First-principles data

Q: What does r2SCAN give for the (010) surface plane of vanadium aluminum oxide (VAlO3) (P2_1/m) (t_film = 12.2 Å) (remark: not the ground state)?
A: The valence band maximum below the vacuum level is 3.94 eV.

Task: estimate the r2SCAN result for the (010) surface of NaMoO3F (P21/m) (7.4 Å film).
Answer: valence band maximum below the vacuum level 8.50 eV

Q: What does PBEsol give for the (110) surface plane of francium selenide (Fr2Se) (Fm-3m) (t_film = 6.0 Å)?
A: The valence band maximum below the vacuum level is 2.96 eV.

Q: What does HISS give for the (010) surface of Pb5S3Te2 (R-3m) (6.5 Å film)?
A: The valence band maximum below the vacuum level is 4.62 eV.

Task: estimate the PBEsol result for a (110)-oriented film of copper gallium telluride (CuGaTe2) (thickness: approx. 8 Å).
Answer: valence band maximum below the vacuum level 4.76 eV

Task: estimate the PBEsol result for the (010) surface plane of thallium nickel oxide (TlNi3O6) (C2/m) (t_film = 8.4 Å).
Answer: valence band maximum below the vacuum level 5.56 eV

Task: estimate the PBEsol result for the (100) surface plane of potassium platinum hydride (K2PtH4) (P4_2/mnm) (t_film = 13.9 Å).
Answer: valence band maximum below the vacuum level 4.87 eV

Q: What does LDA give for a hexagonal diamond silicon(10-11) slab (H-capped slab of thickness 7.3 Å)?
A: The valence band maximum below the vacuum level is 4.87 eV.

Q: What does r2SCAN+rVV10 give for an atomically thin sheet of S4Sb6Se2Te3 (Cm) (2-layer) (remark: doubtful)?
A: The valence band maximum below the vacuum level is 4.84 eV.

Q: What does HSE12s give for an atomically thin sheet of ordered GaSe0.5S0.5 (Pm) (2-layer)?
A: The valence band maximum below the vacuum level is 6.25 eV.

Q: What does LDA give for the (11-20) surface of Hg2Zn2S3Te (P3m1) (4.0 Å film)?
A: The valence band maximum below the vacuum level is 5.84 eV.

Q: What does HSE06 give for the (11-20) surface plane of rubidium yttrium thallium sulfide (RbY2TlS4) (P-6m2) (t_film = 4.0 Å)?
A: The valence band maximum below the vacuum level is 5.90 eV.